First-principles data

LiHgPO4 [Pnma] by HSEsol => theoretical band gap 3.2 eV
ZnHg3Te4 [P-4m2], -1.2% equibiaxial strain in (001) by LDA => theoretical band gap 0.0 eV
PbSiGe2 [P-4m2], -2% uniaxial strain along [110] by revPBE => theoretical band gap 0.0 eV
monoclinic InSe [C2/m] by HSE06@PBE => theoretical band gap 1.1 eV; vs experiment: InSe (phase not stated): band gap = 1.26 eV (bulk)
Zn2GeSe3 [P3m1] by GW (G0W0@PBE) => theoretical band gap 1.6 eV
aluminum nitride [P-6m2] by HSE03 => theoretical band gap 2.8 eV; vs experiment: AlN (phase not stated): band gap = 6.09 eV (10 K, strain-free)
TiSnPb2O6 [P4/mmm] by PBEsol => theoretical band gap 1.8 eV
NbNa3O8 [I-42m] by PBE0@PBE => theoretical band gap 5.8 eV